Computed values

Q: What does r²SCAN give for an O atom (bonded to 1 Ga and 3 Zn; 3.06 Å from the defect) (the higher in shift of 2 such) at interstitial H (charge -1; as H on metal; nearest metals Zn at 1.6 Å, In at 1.9 Å, Ga at 2.5 Å, Ga at 3.0 Å and Ga at 3.4 Å) in amorphous indium gallium zinc oxide with an atomic ratio of In:Ga:Zn = 1:1:2 (remark: not checked against measurements; a learned potential made the glass; usually not the lowest form at this charge; includes a lasting rearrangement of the glass; without the cell's charged background, about 0.2 eV higher per unit of positive charge; with the core hole its sign may differ)?
A: The initial-state ΔBE(O 1s) vs. the O mean in the defect-free film is 0.24 eV and the O 1s BE shift (initial state only, same atom, defective minus pristine) is 0.11 eV.

Task: estimate the r²SCAN result for an O atom (bonded to 1 In and 2 Ga; 2.89 Å from the defect) at an O vacancy holding two H (charge +2; as one H on metal and a hydroxyl; the missing O was bonded to 1 In, 1 Ga and 1 Zn; nearest metals Ga at 2.0 Å, In at 2.2 Å, Zn at 2.2 Å, Ga at 3.2 Å and Ga at 3.8 Å) in amorphous indium gallium zinc oxide with an atomic ratio of In:Ga:Zn = 1:4:1 (remark: not checked against measurements; a learned potential made the glass; without the cell's charged background, about 0.2 eV higher per unit of positive charge; with the core hole its sign may differ).
Answer: initial-state ΔBE(O 1s) vs. the O mean in the defect-free film -0.03 eV and O 1s BE shift (initial state only, same atom, defective minus pristine) 0.13 eV

Task: estimate the r²SCAN result for an O vacancy holding one H (charge -1; with two electrons trapped on metals) in amorphous In-Zn mixed oxide with a molar In-to-Zn ratio of 1:3 (remark: not checked against measurements; a learned potential made the glass; without the cell's charged background, about 0.2 eV higher per unit of positive charge; with the core hole its sign may differ; most sites may ionize in a larger cell; some sites aren't minima in HSE06; some sites include a lasting rearrangement of the glass; most sites are probably less stable than at charge +1).
Answer: initial-state O 1s core-level shift (CLS) in binding energy versus the same atoms in the pristine host, averaged first over O within a 4 Å radius of the defect and then over 27 defect sites -0.08 eV, initial-state O 1s BE shift (avg. over O within 4 Å of the defect vs. same atoms without it, min. of 27 sites) -0.18 eV and initial-state chemical shift of the O 1s binding energy (average for neighbouring O atoms up to 4 Å from the defect, relative to their own defect-free values, upper end of the range over 27 sites) 0.09 eV

Q: What does r²SCAN give for an O atom (bonded to 2 Ga and 1 Zn; 2.04 Å from the defect) at interstitial H (charge +1; as a hydroxyl; nearest metals Ga at 2.3 Å, Ga at 2.4 Å, Zn at 2.5 Å, Zn at 2.9 Å and Ga at 3.1 Å) in amorphous indium gallium zinc oxide with an atomic ratio of In:Ga:Zn = 1:3:2 (remark: not checked against measurements; a learned potential made the glass; includes a lasting rearrangement of the glass; without the cell's charged background, about 0.2 eV higher per unit of positive charge; with the core hole its sign may differ)?
A: The initial-state ΔBE(O 1s) vs. the O mean in the defect-free film is -0.03 eV and the O 1s BE shift (initial state only, same atom, defective minus pristine) is 0.12 eV.

Task: estimate the r²SCAN result for an O atom (bonded to 1 In, 2 Ga and 1 Zn; 3.80 Å from the defect) at interstitial H (charge -1; as a hydroxyl; nearest metals Zn at 2.3 Å, Zn at 2.4 Å, In at 2.6 Å, Ga at 2.6 Å and Ga at 2.7 Å) in amorphous In-Ga-Zn oxide (In:Ga:Zn = 2:3:1) (remark: not checked against measurements; a learned potential made the glass; metals trap two of the electrons, and in HSE06 such forms are almost never as stable as charge +1; includes a lasting rearrangement of the glass; without the cell's charged background, about 0.2 eV higher per unit of positive charge; with the core hole its sign may differ).
Answer: initial-state ΔBE(O 1s) vs. the O mean in the defect-free film 0.37 eV and O 1s BE shift (initial state only, same atom, defective minus pristine) 0.04 eV

Q: What does r²SCAN give for an O atom (bonded to 3 Ga; 2.69 Å from the defect) at an O vacancy holding one H (charge -1; as H on metal; the missing O was bonded to 2 Ga and 1 Zn; nearest metals Ga at 1.4 Å, Ga at 2.1 Å, Zn at 2.6 Å, Ga at 2.9 Å and Ga at 3.1 Å) in amorphous indium gallium zinc oxide with an atomic ratio of In:Ga:Zn = 1:2:1 (remark: not checked against measurements; a learned potential made the glass; it may ionize in a larger cell; metals trap two of the electrons, and in HSE06 such forms are almost never as stable as charge +1; without the cell's charged background, about 0.2 eV higher per unit of positive charge; with the core hole its sign may differ)?
A: The initial-state ΔBE(O 1s) vs. the O mean in the defect-free film is 0.26 eV and the O 1s BE shift (initial state only, same atom, defective minus pristine) is -0.01 eV.

Q: What does r²SCAN give for an O atom (bonded to 2 Ga and 2 Zn; 3.79 Å from the defect) at an O vacancy (charge 0; the missing O was bonded to 4 Zn; nearest metals Zn at 1.7 Å, Zn at 1.8 Å, Zn at 2.0 Å, Zn at 3.1 Å and Zn at 3.3 Å) in amorphous Ga-Zn mixed oxide with a molar Ga-to-Zn ratio of 1:2 (remark: not checked against measurements; a learned potential made the glass; with the core hole its sign may differ)?
A: The initial-state ΔBE(O 1s) vs. the O mean in the defect-free film is -0.08 eV and the O 1s BE shift (initial state only, same atom, defective minus pristine) is -0.44 eV.

Q: What does r²SCAN give for an O atom (bonded to 1 Ga and 2 Zn; 3.93 Å from the defect) at an O vacancy (charge +2; the missing O was bonded to 4 Zn; nearest metals Zn at 2.3 Å, Zn at 2.5 Å, Zn at 2.7 Å, Zn at 2.7 Å and Ga at 3.3 Å) in amorphous Ga-Zn mixed oxide with a molar Ga-to-Zn ratio of 1:1 (remark: not checked against measurements; a learned potential made the glass; without the cell's charged background, about 0.2 eV higher per unit of positive charge; with the core hole its sign may differ)?
A: The initial-state ΔBE(O 1s) vs. the O mean in the defect-free film is -0.39 eV and the O 1s BE shift (initial state only, same atom, defective minus pristine) is 0.09 eV.

Task: estimate the r²SCAN result for an O atom (bonded to 4 In; 3.75 Å from the defect) at two interstitial H from a split H2 (charge 0; as one H on metal and a hydroxyl; the metals nearest to either H are In at 1.7 Å, Ga at 2.5 Å, In at 2.7 Å, In at 2.8 Å and In at 3.0 Å) in amorphous In-Ga mixed oxide with a molar In-to-Ga ratio of 2:1 (remark: not checked against measurements; a learned potential made the glass; with the core hole its sign may differ).
Answer: initial-state ΔBE(O 1s) vs. the O mean in the defect-free film 0.29 eV and O 1s BE shift (initial state only, same atom, defective minus pristine) -0.07 eV

Q: What does r²SCAN give for an O atom (bonded to 1 In and 3 Zn; 3.31 Å from the defect) at an O vacancy (charge +2; the missing O was bonded to 2 In and 1 Zn; nearest metals Zn at 1.5 Å, In at 2.1 Å, Zn at 2.7 Å, In at 2.9 Å and Zn at 3.1 Å) in amorphous In-Zn oxide (In:Zn = 2:1) (remark: not checked against measurements; a learned potential made the glass; without the cell's charged background, about 0.2 eV higher per unit of positive charge; with the core hole its sign may differ)?
A: The initial-state ΔBE(O 1s) vs. the O mean in the defect-free film is -0.64 eV and the O 1s BE shift (initial state only, same atom, defective minus pristine) is -0.09 eV.

Q: What does r²SCAN give for an O atom (bonded to 2 In and 1 Ga; 2.81 Å from the defect) at an O vacancy (charge 0; the missing O was bonded to 2 In and 2 Ga; nearest metals In at 1.8 Å, Ga at 2.1 Å, Ga at 2.1 Å, In at 2.6 Å and Ga at 3.3 Å) in amorphous In-Ga mixed oxide with a molar In-to-Ga ratio of 1:2 (remark: not checked against measurements; a learned potential made the glass; with the core hole its sign may differ)?
A: The initial-state ΔBE(O 1s) vs. the O mean in the defect-free film is 0.28 eV and the O 1s BE shift (initial state only, same atom, defective minus pristine) is 0.42 eV.

Q: What does r²SCAN give for an O atom (bonded to 1 Ga and 2 Zn; 3.69 Å from the defect) at an O vacancy holding one H (charge +1; as H on metal; the missing O was bonded to 5 Zn; nearest metals Zn at 1.9 Å, Zn at 2.3 Å, Zn at 2.3 Å, Zn at 2.4 Å and Zn at 2.7 Å) in amorphous Ga-Zn mixed oxide with a molar Ga-to-Zn ratio of 1:5 (remark: not checked against measurements; a learned potential made the glass; without the cell's charged background, about 0.2 eV higher per unit of positive charge; with the core hole its sign may differ)?
A: The initial-state ΔBE(O 1s) vs. the O mean in the defect-free film is -0.30 eV and the O 1s BE shift (initial state only, same atom, defective minus pristine) is -0.05 eV.

Q: What does r²SCAN give for an O atom (bonded to 3 Ga; 2.87 Å from the defect) at interstitial H (charge +1; as a hydroxyl; nearest metals Ga at 2.5 Å, Ga at 2.6 Å, Ga at 3.1 Å, Ga at 3.4 Å and Ga at 3.5 Å) in amorphous Ga-Zn oxide (Ga:Zn = 5:1) (remark: not checked against measurements; a learned potential made the glass; without the cell's charged background, about 0.2 eV higher per unit of positive charge; with the core hole its sign may differ)?
A: The initial-state ΔBE(O 1s) vs. the O mean in the defect-free film is -0.24 eV and the O 1s BE shift (initial state only, same atom, defective minus pristine) is 0.12 eV.

Task: estimate the r²SCAN result for an O atom (bonded to 1 In and 2 Ga; 3.18 Å from the defect) at an O vacancy (charge 0; the missing O was bonded to 1 In and 2 Ga; nearest metals Ga at 1.4 Å, In at 2.0 Å, Ga at 2.7 Å, Ga at 2.9 Å and Ga at 3.3 Å) in amorphous In-Ga mixed oxide with a molar In-to-Ga ratio of 1:5 (remark: not checked against measurements; a learned potential made the glass; with the core hole its sign may differ).
Answer: initial-state ΔBE(O 1s) vs. the O mean in the defect-free film 0.40 eV and O 1s BE shift (initial state only, same atom, defective minus pristine) 0.04 eV

Task: estimate the r²SCAN result for an O atom (bonded to 4 Zn; 3.11 Å from the defect) at an O vacancy (charge 0; the missing O was bonded to 1 In, 1 Ga and 2 Zn; nearest metals Zn at 1.6 Å, Zn at 1.7 Å, In at 2.2 Å, Ga at 2.4 Å and Zn at 2.8 Å) in amorphous indium gallium zinc oxide with an atomic ratio of In:Ga:Zn = 1:3:6 (remark: not checked against measurements; a learned potential made the glass; with the core hole its sign may differ).
Answer: initial-state ΔBE(O 1s) vs. the O mean in the defect-free film 0.08 eV and O 1s BE shift (initial state only, same atom, defective minus pristine) -0.19 eV

Task: estimate the r²SCAN result for an O atom (bonded to 2 In and 1 Ga; 3.34 Å from the defect) at an O vacancy with one H 3.7 Å away (charge -1; as H on metal; the missing O was bonded to 1 In and 2 Ga; the metals nearest to the vacant site are In at 1.5 Å, In at 2.0 Å, In at 2.4 Å, In at 3.3 Å and Ga at 3.3 Å) in amorphous In-Ga mixed oxide with a molar In-to-Ga ratio of 1:1 (remark: not checked against measurements; a learned potential made the glass; it may ionize in a larger cell; metals trap two of the electrons, and in HSE06 such forms are almost never as stable as charge +1; without the cell's charged background, about 0.2 eV higher per unit of positive charge; with the core hole its sign may differ).
Answer: initial-state ΔBE(O 1s) vs. the O mean in the defect-free film -0.12 eV and O 1s BE shift (initial state only, same atom, defective minus pristine) -0.37 eV

Task: estimate the r²SCAN result for an O atom (bonded to 1 In, 1 Ga and 2 Zn; 2.64 Å from the defect) at an O vacancy holding one H (charge -1; as H on metal; the missing O was bonded to 3 In and 1 Zn; nearest metals In at 2.0 Å, Zn at 2.4 Å, In at 2.4 Å, In at 2.5 Å and Zn at 2.9 Å) in amorphous indium gallium zinc oxide with an atomic ratio of In:Ga:Zn = 2:1:3 (remark: not checked against measurements; a learned potential made the glass; metals trap two of the electrons, and in HSE06 such forms are almost never as stable as charge +1; includes a lasting rearrangement of the glass; without the cell's charged background, about 0.2 eV higher per unit of positive charge; with the core hole its sign may differ).
Answer: initial-state ΔBE(O 1s) vs. the O mean in the defect-free film 0.61 eV and O 1s BE shift (initial state only, same atom, defective minus pristine) 0.17 eV

Q: What does r²SCAN give for an O atom (bonded to 1 In and 3 Zn; 3.54 Å from the defect) at interstitial H (charge -1; as a hydroxyl; nearest metals In at 2.5 Å, In at 2.6 Å, In at 2.8 Å, In at 2.9 Å and In at 3.3 Å) in amorphous In-Zn mixed oxide with a molar In-to-Zn ratio of 1:2 (remark: not checked against measurements; a learned potential made the glass; metals trap two of the electrons, and in HSE06 such forms are almost never as stable as charge +1; includes a lasting rearrangement of the glass; without the cell's charged background, about 0.2 eV higher per unit of positive charge; with the core hole its sign may differ)?
A: The initial-state ΔBE(O 1s) vs. the O mean in the defect-free film is 0.34 eV and the O 1s BE shift (initial state only, same atom, defective minus pristine) is 0.17 eV.

Task: estimate the r²SCAN result for an O atom (bonded to 4 In; 3.31 Å from the defect) at interstitial H (charge -1; as H on metal; nearest metals Zn at 1.8 Å, In at 2.0 Å, In at 3.3 Å, In at 3.3 Å and In at 3.4 Å) in amorphous In-Zn mixed oxide with a molar In-to-Zn ratio of 5:1 (remark: not checked against measurements; a learned potential made the glass; usually not the lowest form at this charge; without the cell's charged background, about 0.2 eV higher per unit of positive charge; with the core hole its sign may differ).
Answer: initial-state ΔBE(O 1s) vs. the O mean in the defect-free film -0.23 eV and O 1s BE shift (initial state only, same atom, defective minus pristine) -0.22 eV

Q: What does r²SCAN give for an O atom (bonded to 2 Ga and 2 Zn; 2.95 Å from the defect) at an O vacancy holding one H (charge -1; as H on metal; the missing O was bonded to 3 Ga; nearest metals Ga at 1.2 Å, Ga at 1.8 Å, Ga at 2.8 Å, Ga at 2.9 Å and Zn at 3.5 Å) in amorphous Ga-Zn oxide (Ga:Zn = 2:1) (remark: not checked against measurements; a learned potential made the glass; metals trap two of the electrons; without the cell's charged background, about 0.2 eV higher per unit of positive charge; with the core hole its sign may differ)?
A: The initial-state ΔBE(O 1s) vs. the O mean in the defect-free film is 0.04 eV and the O 1s BE shift (initial state only, same atom, defective minus pristine) is -0.29 eV.

Q: What does r²SCAN give for an O atom (bonded to 1 In and 3 Zn; 3.92 Å from the defect) at an O vacancy with one H 4.6 Å away (charge -1; as H on metal; the missing O was bonded to 3 In and 1 Zn; the metals nearest to the vacant site are In at 1.7 Å, In at 2.3 Å, In at 2.5 Å, In at 2.5 Å and Zn at 3.5 Å) in amorphous In-Zn oxide (In:Zn = 1:1) (remark: not checked against measurements; a learned potential made the glass; it may ionize in a larger cell; metals trap two of the electrons, and in HSE06 such forms are almost never as stable as charge +1; without the cell's charged background, about 0.2 eV higher per unit of positive charge; with the core hole its sign may differ)?
A: The initial-state ΔBE(O 1s) vs. the O mean in the defect-free film is -0.44 eV and the O 1s BE shift (initial state only, same atom, defective minus pristine) is -0.05 eV.

Task: estimate the r²SCAN result for an O atom (bonded to 1 In and 3 Zn; 3.19 Å from the defect) at an O vacancy (charge 0; the missing O was bonded to 1 In and 3 Zn; nearest metals Zn at 1.5 Å, Zn at 2.0 Å, Zn at 2.4 Å, In at 2.5 Å and Zn at 3.1 Å) in amorphous In-Zn mixed oxide with a molar In-to-Zn ratio of 1:5 (remark: not checked against measurements; a learned potential made the glass; with the core hole its sign may differ).
Answer: initial-state ΔBE(O 1s) vs. the O mean in the defect-free film 0.54 eV and O 1s BE shift (initial state only, same atom, defective minus pristine) 0.07 eV

Q: What does r²SCAN give for an O atom (bonded to 2 In, 1 Ga and 1 Zn; 2.80 Å from the defect) at an O vacancy holding one H (charge -1; as H on metal; the missing O was bonded to 3 In and 1 Zn; nearest metals Zn at 1.7 Å, In at 1.9 Å, In at 2.0 Å, In at 2.4 Å and Ga at 3.7 Å) in amorphous indium gallium zinc oxide with an atomic ratio of In:Ga:Zn = 2:1:1 (remark: not checked against measurements; a learned potential made the glass; it may ionize in a larger cell; metals trap two of the electrons, and in HSE06 such forms are almost never as stable as charge +1; without the cell's charged background, about 0.2 eV higher per unit of positive charge; with the core hole its sign may differ)?
A: The initial-state ΔBE(O 1s) vs. the O mean in the defect-free film is 0.44 eV and the O 1s BE shift (initial state only, same atom, defective minus pristine) is -0.15 eV.

Q: What does r²SCAN give for an O atom (bonded to 4 In; 2.85 Å from the defect) at interstitial H (charge -1; as H on metal; nearest metals In at 1.8 Å, Ga at 2.1 Å, In at 2.7 Å, In at 2.9 Å and In at 3.3 Å) in amorphous In-Ga mixed oxide with a molar In-to-Ga ratio of 3:1 (remark: not checked against measurements; a learned potential made the glass; usually not the lowest form at this charge; without the cell's charged background, about 0.2 eV higher per unit of positive charge; with the core hole its sign may differ)?
A: The initial-state ΔBE(O 1s) vs. the O mean in the defect-free film is 0.26 eV and the O 1s BE shift (initial state only, same atom, defective minus pristine) is -0.04 eV.